Relaxed structures from a DFT study of N on Ge's site at the perfect screw dislocation in Ge (Fd-3m)

They can include metastable forms and reference structures, such as a clean host or a free molecule. Learned potentials proposed many of the starting structures, and made any amorphous part.

The defect in the dipole's cell (Ge575N, charge +1), relaxed in r2SCAN:
576
Lattice="21.2816 -19.7002 2.0054 20.7081 19.7002 -2.014 0 0 16.0607" pbc="T T T"
Ge 30.175 10.242 -1
Ge 27.845 9.454 -0.766
Ge 13.86 6.921 -0.665
Ge 13.858 9.384 -0.725
Ge 25.53 6.184 -0.568
Ge 16.177 10.22 -0.579
Ge 23.173 10.278 -0.569
Ge 25.484 13.584 -0.605
Ge 18.55 6.142 -0.495
Ge 20.867 6.979 -0.486
Ge 20.853 9.443 -0.524
Ge 16.165 12.684 -0.53
Ge 23.163 12.744 -0.51
Ge 18.485 13.511 -0.461
Ge 18.586 3.681 -0.352
Ge 18.454 15.972 -0.308
Ge 20.766 16.822 -0.301
Ge 16.446 0.383 -0.042
Ge 40.798 0.395 0.021
Ge 20.718 19.279 -0.038
Ge 5.837 0.471 0.086
Ge 30.079 0.5 0.243
Ge 14.115 -2.937 0.37
Ge 5.716 2.922 0.374
Ge 36.076 3.617 0.415
Ge 28.019 -2.859 0.456
Ge 33.767 2.743 0.532
Ge 8.047 3.677 0.624
Ge 11.825 -6.298 0.749
Ge 11.834 -3.876 0.667
Ge 8.047 6.157 0.724
Ge 30.436 -7.006 0.844
Ge 31.359 6.955 0.886
Ge 10.358 9.429 0.991
Ge 31.359 9.419 0.956
Ge 9.47 -6.994 1.086
Ge 10.36 6.963 1.082
Ge 29.02 6.219 1.23
Ge 12.686 10.224 1.234
Ge 32.66 -6.025 1.311
Ge 29.032 3.781 1.321
Ge 26.679 10.278 1.286
Ge 26.673 12.75 1.35
Ge 7.061 -2.776 1.44
Ge 12.75 2.805 1.396
Ge 15.044 6.12 1.391
Ge 17.354 9.411 1.441
Ge 24.35 9.465 1.421
Ge 15.067 3.655 1.543
Ge 22.043 6.166 1.529
Ge 17.366 6.948 1.486
Ge 24.362 7 1.45
Ge 19.673 10.245 1.483
Ge 19.66 12.706 1.538
Ge 14.993 13.514 1.463
Ge 21.975 13.544 1.522
Ge 4.746 -3.645 1.57
Ge 26.728 2.898 1.575
Ge 10.753 -0.565 1.674
Ge 19.763 2.859 1.69
Ge 22.073 3.701 1.665
Ge 21.941 16.004 1.677
Ge 34.777 -2.958 1.765
Ge 34.968 -0.505 1.936
Ge 26.668 0.436 1.895
Ge 32.151 -3.523 1.967
Ge 17.541 -0.448 2.026
Ge 24.404 -0.406 1.974
Ge 2.292 0.439 1.994
Ge 12.969 0.376 1.958
Ge 19.846 0.401 1.97
Ge 37.29 0.363 2.015
Ge 6.974 -0.339 2.116
Ge 20.034 -16.847 2.292
Ge 22.34 -15.992 2.304
Ge 22.255 -3.696 2.288
Ge 17.598 -2.909 2.271
Ge 24.572 -2.857 2.318
Ge 22.321 -13.53 2.439
Ge 19.958 -6.997 2.435
Ge 22.273 -6.157 2.437
Ge 15.288 -3.753 2.38
Ge 29.497 -3.672 2.384
Ge 37.25 2.815 2.38
Ge 4.548 3.747 2.386
Ge 17.658 -12.768 2.486
Ge 24.634 -12.69 2.508
Ge 17.65 -10.303 2.534
Ge 24.632 -10.228 2.536
Ge 19.968 -9.461 2.485
Ge 15.299 -6.214 2.524
Ge 15.339 -13.613 2.581
Ge 26.926 -6.932 2.587
Ge 10.622 -2.892 2.613
Ge 12.986 -9.504 2.742
Ge 26.945 -9.387 2.667
Ge 12.986 -7.051 2.744
Ge 29.24 -6.117 2.745
Ge 32.571 3.617 2.666
Ge 9.201 3.013 2.757
Ge 32.55 6.09 2.812
Ge 30.219 0.386 2.883
Ge 9.102 0.603 3.046
Ge 30.177 10.257 3.02
Ge 33.959 -7.018 3.213
Ge 8.297 -6.135 3.165
Ge 30.267 2.84 3.216
Ge 11.547 6.124 3.159
Ge 8.312 -3.658 3.285
Ge 11.551 3.652 3.308
Ge 27.857 6.996 3.283
Ge 13.854 9.421 3.29
Ge 27.848 9.462 3.271
Ge 13.867 6.951 3.358
Ge 16.181 10.227 3.433
Ge 23.169 10.272 3.443
Ge 25.479 13.573 3.397
Ge 18.542 6.135 3.516
Ge 25.531 6.186 3.453
Ge 20.861 6.973 3.525
Ge 20.849 9.437 3.488
Ge 16.169 12.689 3.474
Ge 23.16 12.736 3.502
Ge 36.244 -3.72 3.62
Ge 3.538 -2.838 3.636
Ge 16.259 2.826 3.609
Ge 25.558 3.723 3.576
Ge 18.487 13.52 3.555
Ge 38.569 -2.905 3.717
Ge 23.247 2.887 3.692
Ge 18.574 3.672 3.658
Ge 18.459 15.981 3.709
Ge 20.767 16.826 3.72
N 32.266 -2.649 3.841
Ge 28.033 -0.393 3.818
Ge 3.382 -0.392 3.993
Ge 21.016 -0.42 4.005
Ge 38.539 -0.447 3.966
Ge 16.307 0.376 3.981
Ge 23.305 0.428 3.968
Ge 40.839 0.403 4.006
Ge 20.698 19.283 4.006
Ge 13.986 -0.485 4.092
Ge 34 0.388 4.054
Ge 5.638 0.463 4.066
Ge 23.526 -16.805 4.284
Ge 18.856 -16.034 4.333
Ge 18.772 -3.726 4.294
Ge 25.884 -3.652 4.336
Ge 21.084 -2.879 4.262
Ge 31.92 -0.84 4.301
Ge 18.791 -6.188 4.436
Ge 14.11 -2.936 4.384
Ge 28.281 -2.835 4.356
Ge 5.716 2.929 4.39
Ge 18.836 -13.569 4.473
Ge 25.816 -13.492 4.518
Ge 21.151 -12.722 4.456
Ge 21.146 -10.257 4.495
Ge 23.466 -9.416 4.529
Ge 16.476 -7.029 4.518
Ge 23.459 -6.95 4.47
Ge 36.072 3.64 4.455
Ge 14.169 -12.798 4.637
Ge 16.48 -9.492 4.557
Ge 25.781 -6.113 4.559
Ge 11.775 -3.688 4.644
Ge 33.749 2.802 4.604
Ge 28.137 -12.667 4.686
Ge 14.165 -10.339 4.7
Ge 28.141 -10.205 4.693
Ge 7.994 3.872 4.677
Ge 30.458 -6.926 4.822
Ge 11.779 -6.169 4.75
Ge 8.006 6.294 4.753
Ge 30.468 -9.398 4.935
Ge 31.365 6.936 4.886
Ge 31.358 9.406 4.963
Ge 10.362 9.463 4.998
Ge 9.463 -6.974 5.112
Ge 32.797 -6.133 5.148
Ge 10.358 6.996 5.083
Ge 29.058 6.106 5.227
Ge 12.677 10.288 5.25
Ge 32.932 -3.664 5.292
Ge 29.084 3.613 5.317
Ge 26.66 10.303 5.296
Ge 7.069 -2.815 5.421
Ge 12.761 2.766 5.442
Ge 15.043 6.104 5.402
Ge 24.342 9.465 5.436
Ge 26.653 12.762 5.369
Ge 22.034 6.169 5.542
Ge 17.365 6.942 5.502
Ge 24.352 7.001 5.463
Ge 17.353 9.408 5.455
Ge 19.674 10.242 5.497
Ge 15.011 13.503 5.484
Ge 21.982 13.547 5.536
Ge 4.75 -3.664 5.571
Ge 26.741 2.887 5.577
Ge 15.075 3.633 5.562
Ge 19.664 12.706 5.552
Ge 35.225 -2.905 5.7
Ge 9.068 0.557 5.687
Ge 19.754 2.862 5.699
Ge 22.064 3.707 5.673
Ge 21.953 16.009 5.692
Ge 26.878 0.433 5.848
Ge 6.855 -0.386 5.98
Ge 17.537 -0.449 5.99
Ge 24.547 -0.399 5.969
Ge 35.229 -0.448 5.969
Ge 19.823 0.403 5.954
Ge 37.475 0.399 6.043
Ge 12.848 0.329 6.122
Ge 2.289 0.437 6.063
Ge 20.052 -16.841 6.3
Ge 22.356 -15.992 6.313
Ge 22.306 -3.685 6.28
Ge 17.588 -2.907 6.274
Ge 24.649 -2.851 6.295
Ge 15.282 -3.758 6.396
Ge 37.297 2.835 6.389
Ge 4.545 3.744 6.399
Ge 22.334 -13.529 6.452
Ge 17.663 -12.756 6.505
Ge 24.648 -12.686 6.522
Ge 19.975 -9.451 6.502
Ge 19.966 -6.987 6.453
Ge 15.299 -6.218 6.529
Ge 22.285 -6.147 6.454
Ge 15.345 -13.598 6.611
Ge 17.656 -10.292 6.551
Ge 24.642 -10.225 6.552
Ge 26.967 -6.942 6.605
Ge 29.332 -3.658 6.603
Ge 9.201 2.885 6.623
Ge 12.98 -9.502 6.725
Ge 26.967 -9.408 6.68
Ge 12.977 -7.039 6.707
Ge 32.517 3.638 6.73
Ge 29.293 -6.123 6.789
Ge 10.619 -3.02 6.776
Ge 32.531 6.11 6.841
Ge 31.749 -0.636 6.975
Ge 30.174 10.243 7.027
Ge 10.72 -0.609 7.058
Ge 8.274 -6.13 7.189
Ge 11.525 6.127 7.16
Ge 27.849 7.002 7.236
Ge 27.842 9.459 7.249
Ge 33.944 -6.932 7.251
Ge 8.267 -3.659 7.335
Ge 31.659 -3.029 7.267
Ge 11.51 3.65 7.286
Ge 13.851 9.408 7.284
Ge 30.208 2.863 7.38
Ge 13.856 6.94 7.354
Ge 16.179 10.216 7.449
Ge 25.48 13.584 7.426
Ge 18.548 6.146 7.536
Ge 25.532 6.177 7.452
Ge 20.865 6.981 7.544
Ge 20.849 9.445 7.509
Ge 23.17 10.28 7.461
Ge 16.172 12.675 7.498
Ge 23.157 12.745 7.525
Ge 3.559 -2.843 7.645
Ge 16.276 2.838 7.636
Ge 25.556 3.715 7.58
Ge 18.49 13.51 7.572
Ge 36.331 -3.749 7.69
Ge 23.242 2.883 7.691
Ge 18.585 3.684 7.677
Ge 18.488 15.968 7.745
Ge 20.786 16.822 7.746
Ge 38.618 -2.901 7.769
Ge 33.865 0.312 7.916
Ge 23.301 0.422 7.925
Ge 3.52 -0.393 8.016
Ge 20.994 -0.42 7.986
Ge 27.876 -0.394 7.999
Ge 38.551 -0.447 8.039
Ge 16.443 0.388 7.987
Ge 20.724 19.279 7.999
Ge 14.186 -0.47 8.07
Ge 40.826 0.41 8.053
Ge 5.837 0.472 8.116
Ge 23.52 -16.803 8.31
Ge 18.887 -16.01 8.343
Ge 18.777 -3.72 8.292
Ge 21.095 -2.878 8.25
Ge 30.092 0.54 8.316
Ge 18.784 -6.183 8.448
Ge 25.782 -3.66 8.398
Ge 14.111 -2.936 8.398
Ge 5.717 2.922 8.404
Ge 36.078 3.623 8.45
Ge 18.853 -13.554 8.485
Ge 25.815 -13.496 8.543
Ge 21.164 -12.713 8.467
Ge 21.153 -10.253 8.508
Ge 23.469 -9.414 8.543
Ge 16.468 -7.026 8.533
Ge 23.464 -6.953 8.484
Ge 28.107 -2.824 8.514
Ge 16.476 -9.488 8.573
Ge 25.785 -6.121 8.569
Ge 33.766 2.749 8.574
Ge 14.154 -12.776 8.656
Ge 14.15 -10.307 8.713
Ge 28.131 -10.203 8.743
Ge 11.831 -3.875 8.695
Ge 8.048 3.677 8.654
Ge 28.127 -12.657 8.754
Ge 11.823 -6.297 8.778
Ge 8.046 6.156 8.755
Ge 30.466 -6.961 8.878
Ge 31.357 6.966 8.916
Ge 30.465 -9.426 8.966
Ge 10.355 9.428 9.027
Ge 31.36 9.428 8.985
Ge 9.469 -6.993 9.114
Ge 10.359 6.961 9.111
Ge 29.003 6.269 9.243
Ge 32.779 -6.162 9.267
Ge 28.997 3.849 9.321
Ge 12.688 10.206 9.27
Ge 26.68 10.275 9.31
Ge 32.791 -3.696 9.405
Ge 12.749 2.808 9.422
Ge 15.035 6.139 9.42
Ge 24.35 9.462 9.447
Ge 26.673 12.748 9.378
Ge 7.054 -2.778 9.475
Ge 17.363 6.951 9.519
Ge 24.364 6.998 9.473
Ge 17.346 9.413 9.479
Ge 19.667 10.245 9.518
Ge 15 13.486 9.5
Ge 4.737 -3.646 9.607
Ge 26.717 2.912 9.6
Ge 15.063 3.667 9.571
Ge 22.044 6.164 9.555
Ge 19.648 12.706 9.581
Ge 21.966 13.542 9.559
Ge 35.118 -2.936 9.675
Ge 10.753 -0.565 9.703
Ge 19.764 2.86 9.716
Ge 22.074 3.7 9.688
Ge 21.93 16 9.733
Ge 35.003 -0.486 9.944
Ge 26.647 0.448 9.912
Ge 24.386 -0.399 9.998
Ge 2.295 0.437 10.029
Ge 12.97 0.377 9.986
Ge 19.846 0.402 9.992
Ge 37.316 0.375 10.045
Ge 17.541 -0.447 10.051
Ge 6.97 -0.341 10.147
Ge 20.051 -16.835 10.322
Ge 22.353 -15.981 10.334
Ge 22.245 -3.695 10.304
Ge 17.602 -2.908 10.288
Ge 24.552 -2.847 10.332
Ge 15.291 -3.751 10.402
Ge 37.263 2.824 10.407
Ge 4.546 3.741 10.417
Ge 22.329 -13.521 10.469
Ge 17.661 -12.764 10.516
Ge 24.642 -12.68 10.539
Ge 19.969 -9.459 10.514
Ge 19.959 -6.996 10.462
Ge 22.274 -6.155 10.464
Ge 15.341 -13.608 10.613
Ge 17.652 -10.301 10.564
Ge 24.64 -10.218 10.569
Ge 26.961 -6.915 10.629
Ge 15.3 -6.211 10.552
Ge 10.622 -2.892 10.643
Ge 26.955 -9.373 10.704
Ge 29.321 -3.645 10.672
Ge 32.556 3.633 10.702
Ge 12.987 -9.499 10.771
Ge 12.986 -7.046 10.772
Ge 29.297 -6.118 10.822
Ge 9.199 3.01 10.788
Ge 32.55 6.103 10.842
Ge 30.109 0.583 10.959
Ge 9.101 0.6 11.076
Ge 30.177 10.261 11.051
Ge 8.296 -6.135 11.194
Ge 30.203 2.992 11.242
Ge 11.546 6.118 11.189
Ge 33.97 -7.045 11.281
Ge 8.312 -3.658 11.316
Ge 11.551 3.647 11.336
Ge 27.851 7.01 11.315
Ge 13.84 9.433 11.349
Ge 27.846 9.471 11.302
Ge 31.616 -2.898 11.429
Ge 13.86 6.957 11.398
Ge 25.481 13.565 11.429
Ge 18.542 6.135 11.547
Ge 25.527 6.193 11.482
Ge 20.849 9.434 11.519
Ge 16.171 10.226 11.476
Ge 23.17 10.268 11.473
Ge 16.144 12.687 11.536
Ge 23.16 12.732 11.533
Ge 16.259 2.83 11.635
Ge 25.548 3.733 11.605
Ge 20.863 6.97 11.554
Ge 18.464 13.519 11.6
Ge 36.261 -3.76 11.688
Ge 3.53 -2.845 11.682
Ge 23.24 2.891 11.72
Ge 18.576 3.671 11.687
Ge 38.57 -2.915 11.766
Ge 18.401 15.977 11.785
Ge 20.726 16.819 11.776
Ge 27.969 -0.346 11.867
Ge 38.536 -0.456 12.002
Ge 3.379 -0.397 12.03
Ge 21.006 -0.418 12.031
Ge 16.309 0.378 12.007
Ge 23.291 0.435 11.996
Ge 40.834 0.398 12.04
Ge 20.686 19.276 12.043
Ge 13.989 -0.484 12.12
Ge 33.972 0.362 12.07
Ge 5.636 0.456 12.099
Ge 23.527 -16.808 12.316
Ge 18.762 -3.727 12.316
Ge 21.067 -2.877 12.28
Ge 31.755 -0.574 12.347
Ge 18.866 -16.028 12.361
Ge 25.738 -3.64 12.405
Ge 14.115 -2.935 12.41
Ge 5.712 2.921 12.422
Ge 18.839 -13.566 12.503
Ge 25.811 -13.501 12.549
Ge 21.153 -12.721 12.486
Ge 21.144 -10.257 12.524
Ge 16.474 -7.027 12.546
Ge 23.454 -6.952 12.498
Ge 18.788 -6.188 12.462
Ge 28.049 -2.781 12.508
Ge 36.07 3.64 12.475
Ge 16.481 -9.489 12.587
Ge 23.461 -9.416 12.56
Ge 25.771 -6.108 12.588
Ge 33.754 2.79 12.617
Ge 14.17 -12.79 12.666
Ge 28.129 -12.683 12.718
Ge 14.166 -10.333 12.729
Ge 28.129 -10.226 12.728
Ge 11.78 -3.688 12.672
Ge 7.99 3.861 12.709
Ge 11.781 -6.168 12.78
Ge 8 6.281 12.786
Ge 30.455 -6.979 12.907
Ge 31.363 6.943 12.919
Ge 30.454 -9.439 12.982
Ge 10.358 9.428 13.04
Ge 31.357 9.411 12.995
Ge 9.465 -6.971 13.142
Ge 10.354 6.969 13.118
Ge 32.802 -6.283 13.274
Ge 29.048 6.137 13.272
Ge 12.659 10.269 13.338
Ge 26.664 10.297 13.335
Ge 32.787 -3.87 13.422
Ge 29.055 3.658 13.373
Ge 15.043 6.102 13.436
Ge 26.658 12.758 13.403
Ge 7.072 -2.819 13.453
Ge 12.761 2.764 13.473
Ge 17.365 6.94 13.534
Ge 24.353 7.001 13.497
Ge 17.353 9.406 13.491
Ge 24.344 9.464 13.467
Ge 19.675 10.24 13.528
Ge 14.959 13.508 13.541
Ge 4.756 -3.67 13.606
Ge 26.718 2.912 13.618
Ge 15.076 3.631 13.592
Ge 22.035 6.168 13.573
Ge 19.661 12.705 13.584
Ge 21.981 13.544 13.566
Ge 35.072 -2.95 13.7
Ge 9.069 0.554 13.719
Ge 19.755 2.861 13.731
Ge 22.065 3.707 13.707
Ge 21.951 16.008 13.723
Ge 26.837 0.463 13.903
Ge 35.174 -0.484 13.997
Ge 6.856 -0.389 14.012
Ge 17.537 -0.45 14.021
Ge 24.514 -0.389 14.006
Ge 19.823 0.403 13.987
Ge 2.28 0.428 14.097
Ge 37.433 0.368 14.066
Ge 12.851 0.327 14.151
Ge 20.049 -16.846 14.331
Ge 22.353 -15.997 14.344
Ge 22.235 -3.687 14.321
Ge 17.59 -2.908 14.304
Ge 15.283 -3.757 14.426
Ge 24.541 -2.841 14.353
Ge 37.279 2.814 14.411
Ge 4.536 3.734 14.43
Ge 22.329 -13.535 14.482
Ge 17.66 -12.758 14.534
Ge 19.969 -9.455 14.532
Ge 19.957 -6.992 14.481
Ge 22.27 -6.151 14.48
Ge 15.343 -13.598 14.639
Ge 24.642 -12.693 14.553
Ge 17.652 -10.295 14.581
Ge 24.633 -10.232 14.581
Ge 26.951 -6.948 14.632
Ge 15.3 -6.218 14.56
Ge 29.275 -3.633 14.617
Ge 26.955 -9.415 14.71
Ge 12.977 -7.037 14.737
Ge 9.201 2.88 14.656
Ge 32.516 3.624 14.749
Ge 12.98 -9.5 14.756
Ge 29.264 -6.115 14.83
Ge 10.626 -3.021 14.806
Ge 32.527 6.1 14.867
Ge 31.732 -0.674 14.975
Ge 10.722 -0.611 15.089
Ge 8.277 -6.131 15.221
Ge 11.527 6.116 15.197
Ge 11.511 3.642 15.32
Ge 27.853 6.994 15.295
Ge 33.899 -6.949 15.401
Ge 8.274 -3.66 15.365
Ge 31.587 -3.063 15.413
Ge 30.207 2.842 15.398
Ge 25.551 3.724 15.63
Ge 3.558 -2.845 15.674
Ge 16.278 2.833 15.666
Ge 23.239 2.887 15.731
Ge 36.1 -3.746 15.79
Ge 38.461 -2.918 15.83
Ge 3.52 -0.394 16.046
Ge 20.989 -0.419 16.026
Ge 27.851 -0.417 16.022
Ge 33.84 0.304 15.95
Ge 23.296 0.427 15.973
Ge 14.188 -0.471 16.103
Ge 38.513 -0.461 16.072
Ge 23.512 -16.812 16.342
Ge 18.762 -3.721 16.336
Ge 21.072 -2.877 16.305
Ge 18.871 -16.027 16.371
Ge 25.713 -3.677 16.406
Ge 18.842 -13.567 16.515
Ge 21.154 -12.725 16.497
Ge 21.143 -10.264 16.538
Ge 23.441 -6.966 16.51
Ge 18.782 -6.185 16.48
Ge 25.806 -13.507 16.573
Ge 16.474 -9.492 16.604
Ge 23.457 -9.426 16.573
Ge 16.466 -7.028 16.565
Ge 25.754 -6.135 16.59
Ge 14.151 -12.782 16.686
Ge 14.147 -10.311 16.743
Ge 28.116 -12.671 16.783
Ge 28.116 -10.222 16.769
Ge 30.449 -9.459 16.991
